Calculated properties

DFT (r2SCAN) run on first-layer C_Si antisite with one dangling bond and three C nearest neighbors close to the SiO2 interface on the polar surfaces of 4H-SiC (model 4), interface 1 (SiO2 on the silicon face, (0001), of 4H-SiC), 1.1 Å into the 4H-SiC (remark: one site in one model; shallow levels aren't counted) finished: trap charge state in equilibrium with EF at Ev of 4H-SiC = 1 e, q at EF = E_CBM (4H-SiC) = 0.00 e